Computed values

* orthorhombic Al$_{2}$ScYN$_{4}$ (Cmmm, #65): r2SCAN (remark: doubtful: the cell and its end members may not have kept one structure) E$_{mix}$ (ref. YSc$_{3}$N$_{4}$ and YAl$_{3}$N$_{4}$, both Cmmm) 181.0 meV/atom